Calculated properties

rutile cell of 8 TiO₂ formula units with 2 Ti replaced with Sc and 2 H inserted interstitially, lowest-energy arrangement identified, zero stress, space group P1, ideal rutile cell setting with a ≤ b by PBEsol on r2SCAN+rVV10 geometries (remark: not checked against measurements) => mean Born dynamical charge of scandium in the a direction 4.15 e, average Born effective charge of Sc along the b axis 4.34 e, mean Born effective charge Z*cc of Sc 4.90 e, mean Born dynamical charge of titanium in the a direction 5.35 e, average Born effective charge of Ti along the b axis 5.45 e, mean Born effective charge Z*cc of Ti 6.40 e